Calculated properties

clean copper (100) surface, ordered monolayer of the thiol C8H18S (R-SH → RS* + ½ H2, R = octyl), packing density 5.26 molecules/nm², 2 per supercell
functional: r2SCAN+rVV10 on rev-vdW-DF2 geometries
remark: not checked against measurements
bare-surface work function Φ_0: 4.66 eV

clean molybdenum (110) surface, ordered monolayer of the carboxylic acid C9H18O2 (R-COOH → RCOO* + ½ H2, R = octyl), packing density 4.77 molecules/nm², 1 per supercell
functional: r2SCAN+rVV10 on rev-vdW-DF2 geometries
remark: not checked against measurements
bare-surface work function Φ_0: 4.76 eV